Calculated properties

- (110) Ge surface [Ia3̄, cubic], 7.5 Å film, hydrogen-capped: PBE slab thickness between the outermost non-H nuclei 7.119 Å, minimum interatomic distance excluding H atoms 2.430 Å
- (110) zinc blende Si₀.₅Ge₀.₅ surface, 9.8 Å film, hydrogen-capped: PBEsol slab thickness between the outermost non-H nuclei 7.803 Å, minimum interatomic distance excluding H atoms 2.390 Å